Calculations on F on N's site with added H near the interface of Al2O3 on GaN(0001) (0.4 Å into the GaN from interface 1, the Ga face, (0001), of GaN against Al2O3) with TASK (remark: one site in one model; shallow levels aren't counted; includes a wider rearrangement of the stack) yield an equilibrium trap charge state with the Fermi level at Ev of GaN of 3 e and a favored charge state under n-type-limit conditions, EF = EC of GaN of -1 e.
With r2SCAN, we obtain for (V_N + O) near the interface of polar-oriented GaN with overlying Si3N4 (1.5 Å into the amorphous Si3N4 from interface 1, the Ga face, (0001), of GaN against Si3N4) (remark: one site in one model; shallow levels aren't counted; the defect moves or rebonds away from this site) an equilibrium trap charge state with the Fermi level at Ev of GaN of 1 e and a favored charge state under n-type-limit conditions, EF = EC of GaN of -1 e.